Simulation summary

We ran r²SCAN+rVV10 on the reaction Mo(MeCp)(CO)2(NO) → Mo(MeCp)(CO)2(NO)* (between the inhibitors; Mo(MeCp)(CO)2(NO) = dicarbonyl(methylcyclopentadienyl)(nitrosyl)molybdenum) at a full inhibitor layer of butanethiol (bound by BuSH → C4H9S* + ½ H2; 5.9 per nm²), less one molecule per cell, on bare Mo(110) (1.54 nm² cell) (remark: not checked against measurements; the inhibitors move aside, over an unknown barrier; the top may be a constrained point on the way into the layer) and found that its E$_{TS}$ − E(separated reactants) is 0.41 eV and its surface reaction barrier starting from the adsorbed state is 1.02 eV.

When the reaction Al-O + H2O → Al-OH + H-O of one molecule with one Al-O bond in a-Al$_2$O$_3$ (single typical site: bond length 1.95 Å, Al under attack with 5 O neighbors, departing O with 3 Al neighbors and angles to the bond of 98° and 121°) is calculated with PBE0-D3(BJ) on r²SCAN+rVV10 geometries (remark: barely checked against measurements; a learned potential made the glass; other bonds change too; probably about 0.2 eV too low, to judge by coupled cluster on molecules; the search is unsure in glasses with a metal; includes a lasting rearrangement of the glass), the transition-state energy relative to the gas-phase molecule and pristine glass is 2.02 eV.

When the reaction O-H* + AlEt3 → O-AlEt2* + C2H6 (AlEt3 = triethylaluminium) at a full inhibitor layer of (dimethylamino)trimethylsilane (bound by SiMe3(NMe2) + H* → SiC3H9* + C2H7N; 0.7 per nm²) on methylated amorphous SiO$_2$ with 2.8 × 10¹⁴ Si-CH$_3$/cm² and 1.4 × 10¹⁴ OH/cm² (SiOCH model) (1.45 nm² periodic slab model) is calculated with rev-vdW-DF2//r²SCAN+rVV10 (remark: not checked against measurements; one patch of a glass that a learned potential made; the slab may have a lower form), the E$_{TS}$ − E(separated reactants) is 0.57 eV, the surface reaction barrier starting from the adsorbed state is 1.23 eV, the shift of the transition-state energy by the inhibitor, inhibited less uninhibited surface, each at its best site is 1.25 eV, the reaction energy with the products still adsorbed, referenced to the separated reactants is -1.57 eV and the reaction energy from the separated reactants to the separated products is -1.27 eV.

When the reaction Hf(NMe2)4 → Hf(NMe2)3* + NMe2* (Hf(NMe2)4 = tetrakis(dimethylamido)hafnium) at a full inhibitor layer of HCOOH (bound by HCOOH → CHO2* + ½ H2; 7.6 per nm²) on bare Ru(0001) (1.57 nm² cell) is calculated with optB88-vdW//r²SCAN+rVV10 (remark: not checked against measurements; from a constrained structure, not a true saddle; the inhibitors move aside, over an unknown barrier), the E$_{TS}$ − E(separated reactants) is 3.99 eV, the surface reaction barrier starting from the adsorbed state is 5.11 eV and the shift of the transition-state energy by the inhibitor, inhibited less uninhibited surface, each at its best site is 6.56 eV.

We ran optB88-vdW//r²SCAN+rVV10 on the reaction [C5H7O2]* + Hf(NO3)4 → NO3* + [C5H7O2]Hf(NO3)3 at a full inhibitor layer of acetylacetone (enol) (bound by Hacac + NH2* → C5H7O2* + NH3; 3.4 per nm²) on amorphous Si3N4 with 4.3 NH2 and 4.3 NH per nm² (1.16 nm² cell) (remark: not checked against measurements; a higher saddle may lie on the way; from a constrained structure, not a true saddle; its edge-sharing tetrahedra may be unusually reactive; one patch of a glass that a learned potential made; the slab has a lower form) and found that its E$_{TS}$ − E(separated reactants) is 2.58 eV and its surface reaction barrier starting from the adsorbed state is 4.28 eV.

We ran r²SCAN+rVV10 on the reaction Ru(tmm)(CO)3 → Ru(tmm)(CO)2* + CO (Ru(tmm)(CO)3 = tricarbonyl(trimethylenemethane)ruthenium) at a full inhibitor layer of bis(dimethylamino)dimethylsilane (bound by SiMe2(NMe2)2 + H* → SiC4H12N* + C2H7N; 1.7 per nm²), less one molecule per cell, on a-HfO$_2$ (6.7 OH/nm²) (1.19 nm² periodic slab model) (remark: not checked against measurements; a spectator ligand has slipped on or left its metal; one patch of a glass that a learned potential made) and found that its E$_{TS}$ − E(separated reactants) is 0.81 eV, its surface reaction barrier starting from the adsorbed state is 1.73 eV and its shift of the transition-state energy by the inhibitor, inhibited less uninhibited surface, each at its best site is 0.10 eV.

When the reaction HfCp(NMe2)3 → C11H22HfN3* + H* (by C-H scission; HfCp(NMe2)3 = (cyclopentadienyl)tris(dimethylamido)hafnium) at a full inhibitor layer of isopropanol (bound by iPrOH → C3H7O* + ½ H2; 4.0 per nm²) on clean W(110) (1.48 nm² periodic slab model) is calculated with optB88-vdW//r²SCAN+rVV10 (remark: not checked against measurements; the top may be a constrained point on the way into the layer), the E$_{TS}$ − E(separated reactants) is 1.27 eV, the surface reaction barrier starting from the adsorbed state is 2.22 eV and the shift of the transition-state energy by the inhibitor, inhibited less uninhibited surface, each at its best site is 3.79 eV.